Crystal & Symmetry & Case & Method & Remark & Average electron effective mass [m0] \\
\hline
triclinic Au4C6Se3S3 & P1 & - & DFT-r2SCAN & - & 0.23 \\
orthorhombic Cu2HgSiTe4 & Pmn2_1 & - & DFT-r2SCAN & - & 0.07 \\
rhombohedral Ge2O3 & R-3 & - & r2SCAN+rVV10 & - & 1.15 \\
Sc4Te3Se3 & C2 & - & AM05 & doubtful & 0.98 \\
tetragonal CsRbCaCl4 & I4mm & - & GAM & - & 0.46 \\
cubic B4As3P & P-43m & - & GFN1-xTB (tight binding) & - & 0.36 \\
SrAu2SnS4 & I222 & - & vdW-DF2 & - & 0.43 \\
rhombohedral MoSSe & R3m & isolated sheet, N = 4 layers & r2SCAN+D3(BJ)+SOC & doubtful: the result may have an error that comes from the set-up or the analysis & 0.46 \\
monoclinic BeZnS2 & Cm & - & DFT-HSE06 & doubtful & 0.39 \\
triclinic SrAs2Se2S2 & P1 & - & AM05 & - & 0.31 \\
KIBr & C2/m & - & DFT-PBEsol & - & 0.70 \\
In7GaSe8 & Cm & sheet, 2 layers & DFT (LDA) & - & 0.14 \\